hexagonal TiAuAl (space group P6₃/mmc, No. 194), without spin polarization
functional: r2SCAN meta-GGA
crystal density: 9.28 g/cm^3
cohesive energy Ec: 4.44 eV per atom
density of states at the Fermi level: 1.04 per eV per atom

cubic SiAs₂
functional: r2SCAN meta-GGA
calculated band gap: 0.00 eV